{"compound": "monoclinic Lu2O6S", "space_group": "C2/c", "method": "PBEsol", "mean linear thermal expansion at 300 K in the full quasi-harmonic approximation by PBEsol [10⁻⁶/K]": 13.1, "share of the other modes' expansion at 300 K that stiffening modes cancel, by PBEsol [%]": 0.0}
{"compound": "trigonal F12Na2U3", "space_group": "P3", "method": "PBEsol", "mean linear thermal expansion at 300 K in the full quasi-harmonic approximation by PBEsol [10⁻⁶/K]": 20.3, "share of the positive part of the expansion at 300 K that modes with a negative Grüneisen parameter cancel, by PBEsol [%]": 3}
{"compound": "monoclinic Be2F6NaRb", "space_group": "P21", "method": "PBEsol, fully quasi-harmonic", "mean linear thermal expansion at 300 K in the full quasi-harmonic approximation by PBEsol [10⁻⁶/K]": 31.7}
{"compound": "cubic H3LuY", "space_group": "Fd-3m", "method": "PBEsol, fully quasi-harmonic", "mean linear thermal expansion at 300 K in the full quasi-harmonic approximation by PBEsol [10⁻⁶/K]": 7.3}